Simulation summary

r²SCAN predicts that MgTiPtGa (F-43m) has a lightness (L*) of 71, a CIE a* of 8, a b* coordinate in CIELAB colour space of -2 and a CIELAB chroma C* of 9.

r²SCAN predicts that tetragonal MgCoRuP₂ (I4̄m2, tetragonal) has a lightness (L*) of 77, a CIE a* of 4, a b* coordinate in CIELAB colour space of 17 and a CIELAB chroma C* of 17.

r²SCAN gives tetragonal BaAu₆Sb₂ (P4/mmm, tetragonal) a lightness (L*) of 78, a CIE a* of 1, a b* coordinate in CIELAB colour space of -3 and a CIELAB chroma C* of 3.

r²SCAN gives tetragonal Y₃Ni₄B₄C₃ (I4/mmm, tetragonal) a lightness (L*) of 76, a CIE a* of 2, a b* coordinate in CIELAB colour space of -1 and a CIELAB chroma C* of 2.